{"formula": "HfMo2Si2C5", "sg": "P3m1", "xc": "GGA-PBEsol", "heat of formation [eV atom⁻¹]": 0.11}
{"formula": "In8Al", "sg": "I4/mmm", "xc": "PET-OMat-S (machine-learned potential)", "heat of formation [eV atom⁻¹]": 0.05}